DFT results

- Pb₃Zr₂TiO₉ (space group Cm), valence-band holes: r²SCAN+SOC maximum power factor per unit relaxation time (PF/τ) at 300 K 11 ×10¹⁰ W/(m K² s), maximum power factor per unit relaxation time (PF/τ) at 600 K 27 ×10¹⁰ W/(m K² s), maximum power factor per unit relaxation time (PF/τ) at 900 K 40 ×10¹⁰ W/(m K² s)
- orthorhombic-I HfO2 (space group Pbca): r2SCAN maximum polar-mode LO frequency ωLO 783 1/cm
- W₂Te₃Se (space group Pm), calculated at 600 K: r²SCAN+rVV10 median speed of heat-carrying phonons along the lowest-κ direction 0.90 km s⁻¹, median lifetime of phonons carrying heat along the worst-conducting direction 57 ps
- Ag₂CdSiTe₃S (space group Cm): r²SCAN+SOC (remark: The undoped crystal's own electrons and holes change the coefficient by 10 μV/K or more up to 10¹⁹ per cm³ at 900 K, and the second set's often at heavier doping and lower temperature too. Those values hang on the gap, and on giving electrons and holes the same relaxation time. r2SCAN usually makes a gap too narrow. HSE06 gives these bands a gap of 1.13 eV) intrinsic conductivity per unit relaxation time (σ/τ) along the best-conducting principal axis at T = 600 K 0.0054 ×10¹⁸ per Ω m s, intrinsic conductivity per unit relaxation time (σ/τ) along the best-conducting principal axis at T = 900 K 0.10 ×10¹⁸ per Ω m s, σ2/τ (undoped, 600 K) 0.0040 ×10¹⁸ per Ω m s, σ2/τ (undoped, 900 K) 0.071 ×10¹⁸ per Ω m s, smallest principal value of intrinsic σ/τ at 600 K 0.0033 ×10¹⁸ per Ω m s, smallest principal value of intrinsic σ/τ at 900 K 0.061 ×10¹⁸ per Ω m s